Computed values

Q: What does r²SCAN give for an O atom in an interstitial site of the asymmetric 70° (10 -6 -4 1)/(8 -6 -2 -9) GB in hcp Ru (site ranked 100 of 137 from the most stable by a learned potential, 0.99 solute atoms per nm²) (remark: not checked against measurements)?
A: The segregation energy from its most stable site in bulk Ru (negative if bound) is -0.77 eV.

Task: estimate the ωB97M-V//r2SCAN+rVV10 result for the reaction [C4H9O3P]H* + Hf(NEtMe)4 → [C4H9O3P]Hf(NEtMe)3* + HNEtMe (Hf(NEtMe)4 = tetrakis(ethylmethylamido)hafnium) at a full inhibitor layer of butylphosphonic acid (bound by BuPO3H2 + OH* → PC4H10O3* + H2O; 3.4 per nm²) on non-crystalline SiO2 with 4.1 surface OH groups per square nanometer (1.45 nm² cell) (remark: not checked against measurements; a chelated product may be lower; one patch of a glass that a learned potential made; the slab has a lower form).
Answer: reaction energy (from the separated reactants to the adsorbed products) -2.56 eV and reaction energy (from the separated reactants to the separated products) -1.97 eV